Computed values

Formula; System; Theory; Remark; Isotropic ¹¹⁵In hyperfine coupling [MHz]; Principal ¹¹⁵In hyperfine value (smallest in size) [MHz]; Principal ¹¹⁵In hyperfine value (middle in size) [MHz]; Principal ¹¹⁵In hyperfine value (largest in size) [MHz]
amorphous InGaZnO4 quenched at 270 K/ps; "In atom (neighbours O at 2.14, 2.14, 2.15, 2.18 and 2.24 Å; nearest metal Zn at 3.08 Å; 2.29 Å from the defect) at an O vacancy (charge +1; the missing O was bonded to 2 In, 1 Ga and 1 Zn; nearest metals Ga at 1.9 Å, Zn at 2.0 Å, In at 2.2 Å, In at 2.3 Å and In at 3.7 Å)"; HSE06 on r2SCAN geometries; "not checked against measurements; a learned potential made the glass; it may ionize in a larger cell; this method's Ga and In couplings were 30 to 70% too small in two measured radicals; the isotropic part lacks core polarization; this form is never the stable one in HSE06"; 878; 865; 866; 904